Hf4AuC2S in P-6m2 by MACE-MPA-0 (machine-learned potential) => G_H 82.10 GPa, VRH-averaged elastic modulus E 211.0 GPa, elastic stiffness constant C11 287.9 GPa, elastic stiffness constant C12 104.1 GPa, elastic stiffness constant C13 110.5 GPa, elastic stiffness constant C33 250.5 GPa
K4Ta3NbO12 in Im-3m by SevenNet-0 (machine-learned potential) => G_H 109.2 GPa, VRH-averaged elastic modulus E 272.1 GPa, elastic stiffness constant C11 389.2 GPa, elastic stiffness constant C12 73.11 GPa, elastic stiffness constant C44 84.92 GPa, Poisson's ratio (Hill) 0.246
Sc5AlN6 in Pmmm by PET-OMAD-S (machine-learned potential) => G_H 160.4 GPa, VRH-averaged elastic modulus E 381.6 GPa, Poisson's ratio (Hill) 0.189, longitudinal sound velocity v_l (polycrystalline) 9.819 km s⁻¹, polycrystalline transverse sound velocity 6.078 km s⁻¹, θ_D from the mean sound velocity 905.5 K
Ag2SnCl6 in R-3 by DFT-PBEsol => G_H 4.03 GPa, VRH-averaged elastic modulus E 10.45 GPa, elastic stiffness constant C11 39.93 GPa, elastic stiffness constant C12 21.93 GPa, elastic stiffness constant C13 0.36 GPa
CsPN2 in Fd-3m by DFT-PBEsol => G_H 127.6 GPa, VRH-averaged elastic modulus E 307.5 GPa, elastic stiffness constant C11 280.9 GPa, elastic stiffness constant C12 120.5 GPa, elastic stiffness constant C44 174.1 GPa
BaSrScSbO6 in F-43m by MACE-MPA-0 (machine-learned potential) => G_H 93.43 GPa, VRH-averaged elastic modulus E 229.3 GPa, maximum zone-centre phonon frequency ω_max of the modelled cell 738.9 cm^-1, Poisson's ratio (Hill) 0.227, longitudinal sound velocity v_l (polycrystalline) 6.747 km s⁻¹, polycrystalline transverse sound velocity 4.009 km s⁻¹
CsKTl2Pb2 in P4mm by HISS => G_H 7.78 GPa, VRH-averaged elastic modulus E 19.62 GPa, elastic stiffness constant C11 34.40 GPa, elastic stiffness constant C12 15.45 GPa, elastic stiffness constant C13 7.35 GPa, elastic stiffness constant C33 12.99 GPa
SnPtTe4 in P2/m by PET-OMAD-S (machine-learned potential) => G_H 18.84 GPa, VRH-averaged elastic modulus E 50.96 GPa, Poisson's ratio (Hill) 0.353, longitudinal sound velocity v_l (polycrystalline) 3.148 km s⁻¹, polycrystalline transverse sound velocity 1.502 km s⁻¹, θ_D from the mean sound velocity 167.0 K